First-principles data

Crystal; Space group; System; Theory; Theoretical E_gap [eV]
fluorite-type nickel disilicide; -; +2.25% (110) biaxial strain, out-of-plane dimension fixed; PBEsol; 0.00
AlGa₃O₈Ti; Cm; -; PBEsol; 2.59
KLiRbTe₄V; I4̄; -; r²SCANh; 1.43
CsKS; F4̄3m; -; r²SCANh; 2.91